DFT results

1. ordered CdS0.4Se0.6 (space group C2/m, No. 12), +2.25% shear strain between [100] and [010]: r2SCAN average nearest-neighbor distance 2.735 Å, smallest first-neighbour distance of sulfur 2.697 Å, maximum first-shell bond length around sulfur 2.842 Å
2. Si5C3Ge2 (space group R3m), +3% biaxial strain in the (0001) plane, other dimensions held: PBE average nearest-neighbor distance 2.025 Å, smallest first-neighbour distance of carbon 1.918 Å, maximum first-shell bond length around carbon 2.038 Å
3. ordered Sn0.5Ge0.5Se2 (space group P-3m1, No. 164), +1.5% shear strain between [0001] and [1-100]: PBE+D3(BJ) average nearest-neighbor distance 2.661 Å, smallest first-neighbour distance of selenium 2.602 Å, maximum first-shell bond length around selenium 2.712 Å
4. NbV3O8 (space group Pmmm, No. 47), +1.5% shear strain between [100] and [010]: PBEsol average nearest-neighbor distance 1.932 Å, smallest first-neighbour distance of oxygen 1.917 Å, maximum first-shell bond length around oxygen 1.979 Å
5. ReSTe (space group F-43m, No. 216), +4.5% shear strain between [001] and [110]: PBE average nearest-neighbor distance 2.500 Å, smallest first-neighbour distance of tellurium 2.793 Å, maximum first-shell bond length around tellurium 2.860 Å
6. rock-salt SnSe (space group Fm-3m), +2.4% biaxial strain in the (110) plane, other dimensions held: PBE average nearest-neighbor distance 3.065 Å, smallest first-neighbour distance of tin 3.065 Å, maximum first-shell bond length around tin 3.101 Å
7. Cu3HgC (space group Pm-3m, No. 221), +2.4% biaxial strain in the (001) plane, other dimensions held: PBE average nearest-neighbor distance 2.196 Å, smallest first-neighbour distance of copper 2.004 Å, maximum first-shell bond length around copper 2.052 Å
8. V2H (space group C2/m), +3% biaxial strain in the (001) plane, other dimensions held: PBE average nearest-neighbor distance 1.826 Å, smallest first-neighbour distance of hydrogen 1.826 Å, maximum first-shell bond length around hydrogen 1.826 Å
9. TiTaSi4 (space group Amm2, No. 38), +1.5% biaxial strain in the (001) plane, other dimensions held: PBEsol average nearest-neighbor distance 2.534 Å, smallest first-neighbour distance of silicon 2.430 Å, maximum first-shell bond length around silicon 2.794 Å
10. ScInGaN3 (space group P-3m1, No. 164), on the lattice of ScInAlN3: PBE average nearest-neighbor distance 2.205 Å, average nearest-neighbor distance at the 6-coordinate Ga site 2.161 Å
11. NbP (space group P-6m2, No. 187), on the lattice of WP: PBEsol average nearest-neighbor distance 2.448 Å, average nearest-neighbor distance at the 6-coordinate Nb site 2.448 Å
12. HfZr3S2Se6 (space group Pm, No. 6), +3% uniaxial strain along [010], other dimensions held: PBE+D3(BJ) average nearest-neighbor distance 2.617 Å, smallest first-neighbour distance of hafnium 2.554 Å, maximum first-shell bond length around hafnium 2.706 Å
13. PdNiAgIn2 (space group P3m1, No. 156), +1.5% biaxial strain in the (0001) plane, other dimensions held: PBEsol average nearest-neighbor distance 2.640 Å, smallest first-neighbour distance of palladium 2.681 Å, maximum first-shell bond length around palladium 2.924 Å
14. ZrSnS2Se2, 2D sheet, +1% biaxial strain in its plane: PBEsol average nearest-neighbor distance 2.612 Å, vertical distance between the top and bottom atoms 3.199 Å, smallest first-neighbour distance of sulfur 2.556 Å, maximum first-shell bond length around sulfur 2.655 Å
15. SrBi2Te4, sheet: PBEsol average nearest-neighbor distance 3.141 Å, vertical distance between the top and bottom atoms 11.39 Å, unit cell dimension a 4.436 Å, average nearest-neighbor distance at the 6-coordinate Sr site 3.262 Å
16. LiGa (space group Fd-3m, No. 227), on the lattice of LiAl: PBEsol average nearest-neighbor distance 2.745 Å, average nearest-neighbor distance at the 8-coordinate Ga site 2.745 Å
17. GeBiInS4, sheet: PBE average nearest-neighbor distance 2.635 Å, vertical distance between the top and bottom atoms 9.977 Å, unit cell dimension a 3.884 Å, d_avg (S site to first-shell neighbours) 2.812 Å
18. AlCu (space group R-3m, No. 166), on the lattice of PtCu: PBE average nearest-neighbor distance 2.678 Å, average nearest-neighbor distance at the 12-coordinate Al site 2.706 Å
19. Ta3V3B8 (space group Cm, No. 8), -3.6% biaxial strain in the (001) plane, other dimensions held: r2SCAN average nearest-neighbor distance 1.953 Å, smallest first-neighbour distance of tantalum 2.257 Å, maximum first-shell bond length around tantalum 2.418 Å
20. vacancy-ordered double perovskite Rb2PtBr6 (space group Fm-3m), on the lattice of K2PtBr6: PBE average nearest-neighbor distance 2.776 Å, average nearest-neighbor distance at the 12-coordinate Rb site 3.739 Å
21. orthorhombic Ru2Si3, +5.4% shear strain between [001] and [100]: PBEsol average nearest-neighbor distance 2.346 Å, smallest first-neighbour distance of silicon 2.308 Å, maximum first-shell bond length around silicon 2.866 Å
22. YCd2 (space group P6/mmm), +4.5% biaxial strain in the (11-20) plane, other dimensions held: PBE average nearest-neighbor distance 3.062 Å, smallest first-neighbour distance of yttrium 3.406 Å, maximum first-shell bond length around yttrium 3.656 Å
23. HfZrNi6B (space group P4mm, No. 99), on the lattice of HfZrIr6B: PBE average nearest-neighbor distance 2.386 Å, d_avg (Ni site to first-shell neighbours) 2.689 Å
24. θ-Al2O3 (space group C2/m), +2.25% shear strain between [001] and [010]: PBE average nearest-neighbor distance 1.801 Å, smallest first-neighbour distance of oxygen 1.771 Å, maximum first-shell bond length around oxygen 2.051 Å